formula	space group	case	method	result
CdRe2O8	P-3m1, no. 164	-	rev-vdW-DF2	E_f -1.6 eV per atom
La6Ir2Pt	P-31m, no. 162	(10-12) surface	PBEsol	surface energy γ 0.8 J/m^2
Ca2CdTe3	Pnma, no. 62	-	r²SCAN	mean atomic volume 33 Å3/atom
Ca2Pb3O8	C2/m, no. 12	-	r²SCAN	mean atomic volume 15 Å3/atom